crystal & space group & case & functional & remark & result \\
\hline
rhombohedral MgCaO$_{2}$ & R$\bar{3}$m & - & r2SCAN & - & unit cell dimension a 3.187 angstrom; lattice parameter c 15.67 angstrom; density ρ 3.484 g/cc; mean NN distance 2.222 angstrom; minimum distance from O to its nearest neighbors 2.185 angstrom; longest O–X distance (X = first-shell neighbor) 2.332 angstrom \\
RbScO2 & P63/mmc & -2% uniaxial strain along [1-100] & r2SCAN & - & strain energy per atom 3.788 meV atom⁻¹; tension-positive uniaxial stress -4.174 GPa \\
Al4NP2As & Pm & on the lattice of Ga4NP2As & HSE06 & - & calculated minimum vertical band gap 0.484 eV \\
cubic CrIr$_{3}$ & Pm$\bar{3}$m & +1% strain applied along the [111] axis & MACE-MPA-0 (machine-learned potential) & without LO-TO splitting & maximum zone-center phonon frequency (no LO-TO splitting) 181 1/cm \\
rhombohedral Ba$_{2}$SrY$_{4}$O$_{9}$ & R3 & - & PBEsol & - & Debye temperature Θ$_{D}$ from the average sound velocity 388.1 K \\
trigonal HfPtS$_{4}$ & P$\bar{3}$m1 & +2% equibiaxial strain in (0001), other strain components zero & HSE06+D3 & - & calculated minimum vertical band gap 2.142 eV; strain energy per atom 10.38 meV atom⁻¹; ⟨σ$_{∥}$⟩ (tension positive) 4.004 GPa \\
tetragonal MgCd$_{2}$ZnS$_{4}$ & P$\bar{4}$2m & - & PET-OMAD-S (machine-learned potential) & without LO-TO splitting & maximum zone-center phonon frequency (no LO-TO splitting) 340 1/cm \\
Y3In2Ag & P-3m1 & - & LDA & - & density of states within about 0.4 eV of the Fermi energy 0.812 states/eV per atom; mixing energy relative to YAg and YIn in the Pm$\bar{3}$m structure 11.28 meV atom⁻¹ \\